Computed values

Calculations on tetragonal ScTiAl6 in P4/mmm, no. 123 with AM05 yield a ΔE_f of -0.43 eV per atom.

With r2SCAN meta-GGA, we obtain for rhombohedral RbCd4P2As in R-3m, no. 166 a ΔE_f of -0.32 eV per atom.

With DFT-LDA, we obtain for TaB4 in P63/mmc a ΔE_f of -0.26 eV per atom.

With DFT (PBEsol), we obtain for orthorhombic Ca2AlNO2 in Cmc2_1, no. 36 a ΔE_f of -2.33 eV per atom.

With r2SCAN meta-GGA, we obtain for hexagonal Ca2Cu2BiAs in P-6m2, no. 187 a ΔE_f of -0.71 eV per atom.

With r2SCAN meta-GGA, we obtain for monoclinic SnN3Cl in P2_1/m, no. 11 a ΔE_f of 0.02 eV per atom.

With DFT (PBEsol), we obtain for trigonal TiTa2WN4 in P3m1, no. 156 a ΔE_f of -1.22 eV per atom.

Calculations on HfRuCoAl in F-43m with OFR2 yield a ΔE_f of -0.69 eV per atom.

Calculations on tetragonal Pt5Zn in P4/mmm, no. 123 with LAK yield a ΔE_f of -0.22 eV per atom.

Calculations on Heusler Co2MnSb in Fm-3m with r2SCAN+rVV10 yield a ΔE_f of -0.22 eV per atom.

With PET-OMAD-S (machine-learned potential), we obtain for NaAg3SiSe4 in P-43m a ΔE_f of -0.25 eV per atom.

With RPA@r2SCAN, we obtain for cubic Ti4Si3C in Pm-3m, no. 221 a ΔE_f of -0.18 eV per atom.

With MACE-MPA-0 (machine-learned potential), we obtain for orthorhombic ScRuGa in Cmcm, no. 63 a ΔE_f of -0.58 eV per atom.

Calculations on SrMgAgBi in F-43m with vdW-DF3-opt1 yield a ΔE_f of -0.38 eV per atom.

With DFT (PBEsol), we obtain for orthorhombic Mg2BeSTe2 in Imm2, no. 44 a ΔE_f of -0.75 eV per atom.

With r2SCAN meta-GGA, we obtain for tetragonal BaAg2InSn in I-4m2, no. 119 a ΔE_f of -0.35 eV per atom.

Calculations on tetragonal NaMg2AlS4 in I-42m, no. 121 with AM05 (remark: doubtful: it includes the strain energy of another functional's geometry) yield a ΔE_f of -1.22 eV per atom.

Calculations on monoclinic Mg3HfZrTiN6 in C2, no. 5 with MACE-MPA-0 (machine-learned potential) yield a ΔE_f of -1.40 eV per atom.

Calculations on Cs3Br2Cl in Cmcm with mBEEF yield a ΔE_f of -2.13 eV per atom.

With AM05, we obtain for cubic Na4AuCl3 in Pm-3m, no. 221 a ΔE_f of -1.28 eV per atom.

With SCAN+rVV10, we obtain for tetragonal Cu2AuIn in P4/mmm, no. 123 a ΔE_f of -0.10 eV per atom.

With MACE-MPA-0 (machine-learned potential), we obtain for tetragonal V2MoCu in P4/nmm, no. 129 a ΔE_f of -0.01 eV per atom.

Calculations on Cu5AgSi in P4/mmm with r2SCAN meta-GGA yield a ΔE_f of 0.09 eV per atom.

Calculations on cubic LiPdP in F-43m, no. 216 with vdW-DF-cx yield a ΔE_f of -0.44 eV per atom.